Calculated properties

## cadmium metaborate (CdB2O4) (space group I4/m), lattice fixed to that of MgB2O4
r2SCAN+D3(BJ) results
orientationally averaged effective hole mass (harmonic average): 1.383 mₑ

## C10H20MgO12 (space group P-1), at p = 1 GPa
r2SCAN+D3(BJ) results
orientationally averaged effective hole mass (harmonic average): 4.015 mₑ

## C34H54S2 (space group P-1)
HISS results
remark: doubtful
orientationally averaged effective hole mass (harmonic average): 3.249 mₑ

## K4HF3 (space group Pm-3m)
MN12-L results
orientationally averaged effective hole mass (harmonic average): 1.656 mₑ

## COSe (space group R3m)
r2SCAN+D3(BJ) results
orientationally averaged effective hole mass (harmonic average): 2.335 mₑ

## barium calcium zinc phosphide BaCaZnP2 (space group Cmc21)
DFT (r2SCAN) results
orientationally averaged effective hole mass (harmonic average): 0.359 mₑ

## AsNO (space group Cc)
mTASK results
remark: doubtful
orientationally averaged effective hole mass (harmonic average): 2.714 mₑ

## Mg8TiSi3O16 (space group Pm)
DFT-PBEsol results
orientationally averaged effective hole mass (harmonic average): 2.094 mₑ

## silicon diselenide (SiSe2) (space group Ibam)
N12 results
orientationally averaged effective hole mass (harmonic average): 1.613 mₑ

## RbB3S5 (space group P1)
hybrid DFT (HSE06) results
remark: doubtful
orientationally averaged effective hole mass (harmonic average): 3.068 mₑ

## InSbP2O8 (space group C2/m)
mBJ results
remark: doubtful
orientationally averaged effective hole mass (harmonic average): 5.091 mₑ

## AgAuB2S4 (space group I-4)
vdW-DF-cx results
orientationally averaged effective hole mass (harmonic average): 0.743 mₑ

## C6H4S4 (space group P21/c), at p = 4.5 GPa
rVV10 results
orientationally averaged effective hole mass (harmonic average): 1.508 mₑ

## CuGa2PS2 (space group I-4m2), under uniaxial strain of +4.5% in the [001] direction, other dimensions fixed
DFT (r2SCAN) results
orientationally averaged effective hole mass (harmonic average): 0.388 mₑ
strain energy per atom: 14.05 meV atom⁻¹
σ (uniaxial, tension positive): 5.081 GPa

## Cu2HPS4 (space group P1)
DFT (LDA) results
remark: doubtful
orientationally averaged effective hole mass (harmonic average): 0.541 mₑ

## K2PdHg2Cl8 (space group C2/m)
DFT (LDA) results
remark: doubtful: it relaxed to a cell whose proportions differ from the given one's by over 8%
orientationally averaged effective hole mass (harmonic average): 1.567 mₑ

## ordered AlP0.2Sb0.8 (space group R3m), +0.5% isotropic strain within the (0001) plane
DFT (r2SCAN) results
orientationally averaged effective hole mass (harmonic average): 0.227 mₑ
strain energy per atom: 0.560 meV atom⁻¹
average in-plane normal stress (+ tensile, − compressive): 0.644 GPa

## pyrite-type magnesium ditelluride
DFT (LDA) results
orientationally averaged effective hole mass (harmonic average): 0.450 mₑ

## C12H8AgN5O3 (space group C2), at p = 2 GPa
DFT (LDA) results
orientationally averaged effective hole mass (harmonic average): 3.324 mₑ

## YIn3AlN5 (space group Imm2), on the lattice of ScIn3AlN5
DFT-PBEsol results
orientationally averaged effective hole mass (harmonic average): 0.606 mₑ
isotropic shear modulus μ (Hill approximation): 39.81 GPa
Young's modulus E in the Hill approximation: 110.8 GPa
Hill-averaged Poisson ratio: 0.392
polycrystalline longitudinal sound velocity: 5.993 km s⁻¹

## AgAlO2 (space group P63/mmc), +4.5% shear strain between [0001] and [11-20]
PBEsol+D3(BJ) results
remark: doubtful
orientationally averaged effective hole mass (harmonic average): 5.834 mₑ

## magnesium copper aluminum sulfide Mg2CuAlS4 (space group I-42m), lattice fixed to that of Mg2CuAlSe4
DFT (r2SCAN) results
remark: doubtful
orientationally averaged effective hole mass (harmonic average): 5.018 mₑ

## BeCu2SiS4 (space group Ama2)
r2SCAN+D3(BJ) results
orientationally averaged effective hole mass (harmonic average): 0.948 mₑ
ΔE relative to the I-42m configuration: -0.654 meV atom⁻¹

## potassium gold arsenide KAu2As (space group Cmcm)
DFT (r2SCAN) results
remark: doubtful
orientationally averaged effective hole mass (harmonic average): 0.576 mₑ